Compound & System & Theory & Remark & Result \\
\hline
an extra Cr atom in amorphous InGaZnO4 & Fermi level at mid-gap & DD-PBE0 on r2SCAN geometries & not checked against measurements; a learned potential made the glass & most stable charge state 3 e \\
bare (-111) surface of monoclinic HfO2 & Si atom (bonded to 4 F, and to O of the surface) of intact adsorbed SiF4, coverage 0.76 × 10¹⁴ cm⁻² & r2SCAN+rVV10 & at best metastable, as a reacted form is lower & smallest bonded Si–F distance 1.58 Å; maximum bond distance r_max(Si–F) 1.80 Å; Si–O bond length to the surface 1.64 Å; height above the topmost non-hydrogen atom of the adsorbate-free surface 1.3 Å \\